Simulation summary

Crystal, System, Theory, Remark, Result
self-standing TiO2(100) film of 6 cationic layers derived from the bulk brookite structure, "planes indexed using lattice constants 9.2, 5.4, 5.1 Å, after adsorption of 4 H2O on each face of the 28 Å² cell", PBEsol on r2SCAN+rVV10 geometries, not checked against measurements; these methods wrongly put other TiO2 phases below rutile, E − E(bulk P42/mnm rutile + free H2O) at 0 K -365.6 meV per cation; excess energy of the underlying bulk polymorph over bulk rutile (P42/mnm) -41.9 meV per cation
"free-standing GeO2 in the rutile structure (P42/mnm, (110) slab, thickness = 4 cation layers)", "2×1 lateral supercell (A = 36 Å²), top and bottom surfaces each carrying 1 H2O", one-shot HSE06 on r2SCAN+rVV10 orbitals and geometries, not checked against measurements, E − E(bulk P42/mnm rutile + free H2O) at 0 K 132.6 meV per cation